Simulation summary

Q: What does r²SCAN+rVV10 give for the LaCo4B4(001) surface [P42/n, No. 86] (7.5 Å thick film)?
A: The surface energy is 2.72 J/m².

Task: estimate the r²SCAN+rVV10 result for the CuSe2(0001) surface [P63/mmc, No. 194] (9.7 Å thick film).
Answer: surface energy 0.78 J/m²

Q: What does WC give for the (001) surface of La2NiAgZn [P21/m] (6.9 Å film) (remark: doubtful: it includes the strain energy of another functional's geometry)?
A: The surface energy is 1.01 J/m².

Q: What does PBEsol give for the K2PdS2(010) surface [Cmc21, No. 36] (17.2 Å thick film)?
A: The surface energy is 0.54 J/m².

Task: estimate the r²SCAN+rVV10 result for the K3H2F(100) surface [Immm, No. 71] (3.9 Å thick film).
Answer: surface energy 0.31 J/m²

Q: What does r2SCAN give for the (110) surface of AlSb [P42/mnm] (13.3 Å film)?
A: The surface energy is 0.66 J/m².

Task: estimate the r2SCAN result for the (110) surface of Ni3AgAl4 [P4/mmm] (10.2 Å film).
Answer: surface energy 1.54 J/m²

Task: estimate the PET-OMat-S (machine-learned potential) result for the CaMgAu4In2(11-20) surface [R-3m, No. 166] (7.1 Å thick film).
Answer: surface energy 0.60 J/m²